Task: estimate the HSE06 at r2SCAN's lattice result for a P–O defect pair (P_Si–Oᵢ) in beta-Si₃N₄ (space group #176) (charge state -1, Cs symmetry).
Answer: oxygen–phosphorus bond distance in the defect center 1.486 angstrom

Q: What does RPBE ΔSCF on r2SCAN+rVV10 geometries give for a Cl atom (bonded to Mo, and to 2 W of the surface) of intact adsorbed MoO2Cl2 on bare W(110) (coverage 0.88 per nm²) (remark: not checked against measurements; partly dissociated, with a bond stretched by over 18%; at best metastable, as a reacted form is lower)?
A: The Cl 2p3/2 binding energy shift relative to Cl bonded to Mo in gas-phase MoO₂Cl₂ (work function of the adsorbate-free surface added) is -2.65 eV.